formula	functional	remark	base-10 logarithm of the doping limit per cm³
3C polytype of SiC containing 10^20.4 Al dopant atoms/cm³ after 2200 °C growth in a 10^−1 bar hydrogen ambient with anion share 0.5 followed by annealing at 1200 °C	VASP (PBEsol with hybrid band edges)	hydrogen from H2 or its compound with the anion, whichever gives it the lower chemical potential; in holes, at the solubility limit	20.14
GaAs with Be impurities at 10^18.8 cm⁻³, grown at 800 °C under conditions corresponding to 0.6 on a scale from anion-poor (0) to anion-rich (1)	HSE (33% exact exchange) defect energies in mass action	in holes, at the solubility limit	19.95
SnSe doped to 10^19.6 cm⁻³ with sodium and grown at 550 °C in 10^0 bar of hydrogen with the anion chemical potential a fraction 1 of the way from the anion-poor to the anion-rich limit	our DFT code (r2SCAN)	in holes, at the solubility limit	20.47
aluminum-doped zinc-blende SiC (N_Al = 10^17 cm⁻³, T_growth = 1600 °C, anion share = 1)	HSE06 defect energies in mass action	in holes, at the solubility limit	19.37
InSe, doped with 10^17.6 cm⁻³ Cd, grown at 650 °C with anion share 0.85	HSE06 defect energies in mass action	in holes, at the solubility limit	16.74
10^18.7 cm⁻³ Si in AlGaN with 90% Al, grown at 1120 °C and Δμ(N) = −0.18 eV	HSE (32% exact exchange) defect energies with charge neutrality	the most electrons that any dose of the donor gives	15.70
Si, doped with 10^18.7 cm⁻³ In and 10^20 cm⁻³ Sn, grown at 750 °C with 10^0 bar of hydrogen	VASP (PBEsol with hybrid band edges)	in holes, at the solubility limit	15.24
phosphorus-doped ZnTe containing 15 mol% CdTe, with a dopant concentration of 10^19.35 cm⁻³, grown at 1000 °C and anion share 0	our DFT code (r2SCAN)	in holes, at the solubility limit	20.29
crystal of ZnTe with phosphorus doping of 10^17.4 per cm³, thermally annealed at 400 °C following 930 °C growth at anion share 0.5 under hydrogen at 10^0 bar	HSE (33% exact exchange) defect energies in mass action	in holes, at the solubility limit	19.14
GaSb with Zn impurities at 10^17.6 cm⁻³, grown at 500 °C under conditions corresponding to 0.55 on a scale from anion-poor (0) to anion-rich (1)	our DFT code (r2SCAN)	in holes, at the solubility limit	20.62
crystal of GaSb with germanium doping of 10^19.7 per cm³, thermally annealed at 375 °C following 550 °C growth at anion share 0.22 under hydrogen at 10^−2.5 bar	our DFT code (r2SCAN)	in holes, at the solubility limit	20.50
BP, doped with 10^19.8 cm⁻³ Be, grown at 1100 °C with anion share 0.25	VASP (PBEsol with hybrid band edges)	in holes, at the solubility limit	18.89
BAs–BP alloy (10% BP) doped with Be to 10^18.75 cm⁻³, grown at 900 °C, anion share 0.25 and a hydrogen partial pressure of 10^−3 bar, with a post-growth anneal at 575 °C	VASP (PBEsol with hybrid band edges)	in holes, at the solubility limit	19.15
GaAs with 25% GaP, doped with 10^19.25 cm⁻³ C, grown at 725 °C with anion share 0.7	VASP (PBEsol with hybrid band edges)	in holes, at the solubility limit	6.051
hexagonal 4H-SiC grown at T = 1750 °C (anion share 1) and doped to 10^19.6 cm⁻³ with aluminum and to 10^19.8 cm⁻³ with germanium	HSE06 defect energies in mass action	in holes, at the solubility limit	18.57
GaAs with Zn impurities at 10^17.8 cm⁻³, grown at 850 °C under conditions corresponding to 1 on a scale from anion-poor (0) to anion-rich (1)	our DFT code (r2SCAN)	in holes, at the solubility limit	20.28